Calculated properties

Mg4GeSiO8 (C2/m) by DFT-PBE → lowest Γ-point phonon frequency excluding acoustic modes (imaginary reported as negative) 163.9 cm^-1, average electronic part of the relative permittivity 3.241, static refractive index n(0) averaged over directions 1.800